With ωB97M-V/C-PCM//B3LYP-D4, we obtain for the aqueous cleavage of the Ge-Ge bond of Ge(GeH3)3-GeH3 (a cluster model of germanium) by HF with H3O⁺ (3 further explicit waters, etchant at 1 mol/L, its parts already together, dissociative path) (remark: this method missed its lab check; ωB97M-V's barriers for Ge and SiGe are far above those from measured etch rates) a Gibbs free energy barrier at 25 °C (largest rise from the reactants or any preceding minimum) of 206.0 kJ mol⁻¹ and a decadic logarithm of the Eyring–Polanyi rate per bond in s⁻¹ at 25 °C with the pre-formed etchant complex at 1 mol dm⁻³ of -23.3.

Calculations on Ge-Ge bond cleavage by F⁻ in the germanium cluster model Ge(GeH₃)(OH)₂-GeH₃ in water (2 extra explicit H2O, [etchant] = 1 M, direct, adduct-free alternative to the lowest pathway found) with r2SCAN-D4/SMD//B3LYP-D4 (remark: this method missed its lab check; ωB97M-V's barriers for Ge and SiGe are far above those from measured etch rates) yield a Gibbs free energy barrier at 25 °C (largest rise from the reactants or any preceding minimum) of 86.7 kJ mol⁻¹.

Calculations on the breaking of the Ti-O bond in a cluster model of TiO₂, Ti(OH)₃-OTi(OH)₃, on reaction with F⁻ in the aqueous phase (4 additional explicit waters, etchant concentration 1 mol/L, via initial coordination of the entering group to the metal) with ωB97M-V/C-PCM//B3LYP-D4 (remark: this method missed its lab check; the metal has fewer neighbors than in many solids, so may react far more easily than its film; the metal may hold too few waters; ωB97M-V's barriers on metals are below measured ones; forms with a further bridge, which can be much lower, were left out) yield a Gibbs free energy barrier at 25 °C (largest rise from the reactants or any preceding minimum) of 41.1 kJ mol⁻¹ and a log10(k_Eyring/s⁻¹) per bond at 25 °C with 1 mol/L etchant of 5.6.

With LC-ωPBE-D3(BJ)/SMD//B3LYP-D4, we obtain for the Zn-O cleavage step in wet etching of In, Ga, Zn or Sn oxide (e.g. IGZO or ITO) with aqueous H₃PO₄ (cluster model Zn(OH)(H₂O)₂-OSn(OH)₃) (3 additional explicit waters, etchant concentration 1 mol/L, via initial coordination of the entering group to the metal) (remark: this method missed its lab check; the metal has fewer neighbors than in many solids, so may react far more easily than its film; the metal may hold too few waters; ωB97M-V's barriers on metals are below measured ones; forms with a further bridge, which can be much lower, were left out) a Gibbs free energy barrier at 25 °C (largest rise from the reactants or any preceding minimum) of 13.5 kJ mol⁻¹ and a log10(k_Eyring/s⁻¹) per bond at 25 °C with 1 mol/L etchant of 10.4.

Calculations on the reaction of the OH⁻ anion with Al(NH₂)₂(NH₃)–NHAl(NH₂)₂(NH₃) (model compound for AlN) that cleaves the Al–N linkage in water (3 additional explicit water molecules, 1 M etchant, hydrolysis) with PBE0-D3(BJ)/SMD//B3LYP-D4 (remark: this method missed its lab check; a structure keeps a stray imaginary mode; the metal has fewer neighbors than in many solids, so may react far more easily than its film; the metal may hold too few waters; ωB97M-V's barriers on metals are below measured ones; forms with a further bridge, which can be much lower, were left out) yield a Gibbs free energy barrier at 25 °C (largest rise from the reactants or any preceding minimum) of 34.2 kJ mol⁻¹ and a log10(k_Eyring/s⁻¹) per bond at 25 °C with 1 mol/L etchant of 6.8.

Calculations on the wet-etch step in which aqueous NH₂O⁻ cleaves Si(OH)₃-H at the Si-H bond (extra explicit waters: 3, etchant: 1 M, mechanism: associative) with r2SCAN-D4/SMD//B3LYP-D4 (remark: this method missed its lab check) yield a Gibbs free energy barrier at 25 °C (largest rise from the reactants or any preceding minimum) of 64.3 kJ mol⁻¹ and a log10(k_Eyring/s⁻¹) per bond at 25 °C with 1 mol/L etchant of 1.5.

With PBE0-D3(BJ)/SMD//B3LYP-D4, we obtain for Ge-Ge bond cleavage in Ge(OH)F₂-GeH₃ (a cluster model of germanium) by HF₂⁻ in aqueous solution (extra explicit waters: 3, etchant: 1 M, mechanism: associative) (remark: this method missed its lab check; B3LYP-D4 and ωB97M-V disagree, so the saddle may be misplaced; ωB97M-V's barriers for Ge and SiGe are far above those from measured etch rates) a Gibbs free energy barrier at 25 °C (largest rise from the reactants or any preceding minimum) of 140.1 kJ mol⁻¹ and a log10(k_Eyring/s⁻¹) per bond at 25 °C with 1 mol/L etchant of -11.8.

Calculations on the Si(SiH₃)₃–Cl + HF reaction in water (Si–Cl cleavage, cluster model of Si following a halogen etch) (cluster-continuum, 1 added explicit waters, etchant at 1 M, addition–elimination via an adduct) with r2SCAN-D4/SMD//B3LYP-D4 (remark: this method missed its lab check) yield a Gibbs free energy barrier at 25 °C (largest rise from the reactants or any preceding minimum) of 45.6 kJ mol⁻¹ and a log10(k_Eyring/s⁻¹) per bond at 25 °C with 1 mol/L etchant of 4.8.